DFT results

Calculations on a ruthenium substitutional on aluminum in alpha-alumina [R-3c, no. 167] (with the pure elements as reservoirs) with r2SCAN with HSE06 band edges (remark: not checked against measurements) yield a defect formation energy E^f for a mid-gap Fermi level of 7.08 eV and a most stable charge state with the Fermi level at midgap of 0.00 e.
Calculations on CCC(CH3)CO on the (10-15) surface of ruthenium with rev-vdW-DF2 (remark: this method missed its lab check) yield an E_f [CH4(g)/H2O(g)/H2(g) reference] of 4.27 eV.